A (11-20)-oriented surface of MgCdZn2S4 (P3m1) (9.8 Å film) was studied in PET-OMAD-S (machine-learned potential), where its surface energy equals 0.44 J/m².
The (0001) surface of trigonal Te (P3121) (6.0 Å film) was studied in DFT (PBEsol), where its surface energy equals 0.23 J/m².
Within MACE-MPA-0 (machine-learned potential), a (010)-oriented surface of Y2HfSiO7 (Cm) (13.8 Å film) is found to have a surface energy of 1.18 J/m².
A (11-20)-oriented surface of LiCuS (P6_3/mmc) (5.8 Å film) was studied in SevenNet-0 (machine-learned potential), where its surface energy equals 0.43 J/m².
A (100)-oriented surface of Y2Ni2Al (Immm) (4.1 Å film) was studied in DFT (PBEsol), where its surface energy equals 1.47 J/m².
A (001)-oriented surface of Li4NF (I4_1/a) (9.8 Å film) was studied in DFT (PBEsol), where its surface energy equals 0.79 J/m².
A (0001)-oriented surface of D024 TiNi3 (6.2 Å film) was studied in r2SCAN meta-GGA (remark: doubtful: it includes the strain energy of another functional's geometry), where its surface energy equals 2.42 J/m².
A (010)-oriented surface of WTiIr2O8 (Immm) (9.7 Å film) was studied in DFT (PBE), where its surface energy equals 1.44 J/m².
Within DFT (PBE), a (110)-oriented surface of NiIr (P4/mmm) (7.5 Å film) is found to have a surface energy of 2.56 J/m².
Within DFT-LDA, a (001)-oriented surface of Sc2AlN3 (Cmcm) (6.5 Å film) is found to have a surface energy of 1.38 J/m².
Within r2SCAN meta-GGA, a (10-11)-oriented surface of silicon dicarbide (P-3m1) (11.9 Å film) (remark: doubtful: it includes the strain energy of another functional's geometry) is found to have a surface energy of 2.30 J/m².
Within MACE-MPA-0 (machine-learned potential), a (11-20)-oriented surface of Li2IrReO6 (R-3) (10.3 Å film) is found to have a surface energy of 0.94 J/m².